compound & space group & functional & result \\
\hline
lanthanum fluoride molybdate (LaMoO$_{4}$F) & C2/m, No. 12 & DFT-r2SCAN & O 2p PDOS per atom integrated over occupied states 4.7; occupied O 2p band center relative to the valence band maximum -1.64 eV; F 2p PDOS per atom integrated over occupied states 5.5; occupied F 2p band center relative to the valence band maximum -1.77 eV \\
BaRh3BAs & Cmcm & DFT-r2SCAN & Ba 5p PDOS per atom integrated over occupied states 5.9; centre of gravity of the occupied Ba 5p states with respect to the Fermi energy -13.04 eV; Rh 4d PDOS per atom integrated over occupied states 8.4; centre of gravity of the occupied Rh 4d states with respect to the Fermi energy -2.66 eV; B 2p PDOS per atom integrated over occupied states 2.3; centre of gravity of the occupied B 2p states with respect to the Fermi energy -4.39 eV \\
Tc$_{2}$Br$_{8}$F & P-1, No. 2 & r2SCAN+rVV10 & Tc 4d PDOS per atom integrated over occupied states 5.2; centre of gravity of the occupied Tc 4d states with respect to the Fermi energy -3.16 eV; Br 4p PDOS per atom integrated over occupied states 5.2; centre of gravity of the occupied Br 4p states with respect to the Fermi energy -2.29 eV; F 2p PDOS per atom integrated over occupied states 5.6; centre of gravity of the occupied F 2p states with respect to the Fermi energy -5.67 eV \\
Rb$_{2}$KAg$_{3}$P$_{2}$ & R-3m, No. 166 & r2SCAN+rVV10 & P 3p PDOS per atom integrated over occupied states 4.4; occupied P 3p band center relative to the valence band maximum -1.32 eV \\
perovskite gadolinium orthogallate & - & DFT-r2SCAN & Gd 5d PDOS per atom integrated over occupied states 1.2; occupied Gd 5d band center relative to the valence band maximum -2.28 eV; Gd 4f PDOS per atom integrated over occupied states 7.1; occupied Gd 4f band center relative to the valence band maximum -2.06 eV; Ga 4s PDOS per atom integrated over occupied states 0.5; occupied Ga 4s band center relative to the valence band maximum -5.66 eV \\
Na$_{2}$Tl$_{3}$AgCl$_{6}$ & C2/m, No. 12 & r2SCAN+rVV10 & Tl 6s PDOS per atom integrated over occupied states 1.9; occupied Tl 6s band center relative to the valence band maximum -3.73 eV; Tl 6p PDOS per atom integrated over occupied states 0.8; Ag 4d PDOS per atom integrated over occupied states 9.9; occupied Ag 4d band center relative to the valence band maximum -1.64 eV; Cl 3p PDOS per atom integrated over occupied states 5.6 \\
BaCaRu2Si2 & P4mm & DFT-r2SCAN & Ba 5p PDOS per atom integrated over occupied states 6.0; centre of gravity of the occupied Ba 5p states with respect to the Fermi energy -13.73 eV; Ru 4d PDOS per atom integrated over occupied states 7.7; centre of gravity of the occupied Ru 4d states with respect to the Fermi energy -2.35 eV; Si 3p PDOS per atom integrated over occupied states 3.1; centre of gravity of the occupied Si 3p states with respect to the Fermi energy -2.98 eV \\
Ni$_{2}$CrSnO$_{6}$ & R3, No. 146 & r2SCAN+U & Sn 5p PDOS per atom integrated over occupied states 0.9; centre of gravity of the occupied Sn 5p states with respect to the Fermi energy -5.21 eV; O 2p PDOS per atom integrated over occupied states 5.0; centre of gravity of the occupied O 2p states with respect to the Fermi energy -3.67 eV \\
KTiI$_{3}$ & P1, No. 1 & r2SCAN+U+rVV10 & K 3p PDOS per atom integrated over occupied states 6.0; occupied K 3p band center relative to the valence band maximum -14.34 eV; Ti 3d PDOS per atom integrated over occupied states 2.7; occupied Ti 3d band center relative to the valence band maximum -1.20 eV; I 5p PDOS per atom integrated over occupied states 5.5; occupied I 5p band center relative to the valence band maximum -2.80 eV \\
Ho8CoIn3 & P63mc & DFT-r2SCAN & In 5p PDOS per atom integrated over occupied states 2.6; centre of gravity of the occupied In 5p states with respect to the Fermi energy -1.85 eV \\
K$_{2}$TiSnCl$_{8}$ & P2/m, No. 10 & r2SCAN+rVV10 & K 3p PDOS per atom integrated over occupied states 6.0; occupied K 3p band center relative to the valence band maximum -12.78 eV; Ti 3d PDOS per atom integrated over occupied states 2.4; Sn 5s PDOS per atom integrated over occupied states 1.9; occupied Sn 5s band center relative to the valence band maximum -4.88 eV; Sn 5p PDOS per atom integrated over occupied states 1.3 \\
AgSc2InTe4 & Cmcm & r2SCAN+rVV10 & Ag 4d PDOS per atom integrated over occupied states 9.8; centre of gravity of the occupied Ag 4d states with respect to the Fermi energy -5.44 eV; Sc 3d PDOS per atom integrated over occupied states 1.7; centre of gravity of the occupied Sc 3d states with respect to the Fermi energy -3.02 eV; In 5s PDOS per atom integrated over occupied states 1.8; centre of gravity of the occupied In 5s states with respect to the Fermi energy -4.00 eV \\